First-principles data

With HSE06, we obtain for AuPtMo₂ (No. 65) (remark: doubtful: it includes the strain energy of another functional's geometry) a formation energy per atom of 0.1 eV atom⁻¹.
With HSE06, we obtain for ZrGe (zirconium monogermanide) (No. 225) (remark: doubtful: it includes the strain energy of another functional's geometry) a formation energy per atom of -0.9 eV atom⁻¹.
With GGA-PBEsol, we obtain for Mo₄W₂C₅Si (No. 156) a formation energy per atom of -0.2 eV atom⁻¹.
Calculations on La₂Cu₂GeAl (No. 187) with GGA-PBEsol yield a formation energy per atom of -0.4 eV atom⁻¹.